[r2SCAN] Sn2YZn, slab model of the (100) surface, t ≈ 9 Å, outermost Sn atoms replaced with Si: work function = 3.90 eV